Simulation summary

At the LDA level, a (100) film of Mg2ScSn3 (about 9 Å thick ({110} on the underlying tetragonal axes), with Zn for the outermost Mg) shows a density of states within about 0.2 eV of the Fermi energy of 0.551 states/eV per atom.